First-principles data

At the DFT (r2SCAN) level, FeGa2Sn [#123] shows a largest atomic magnetic moment of 2.52 μ_B, a saturation magnetisation μ_0M_s of 0.00 T, a magnitude of the spin polarization at the Fermi level of 0.00 % and an energy gain of the FM state over the most stable alternative spin configuration of -41 meV per magnetic atom.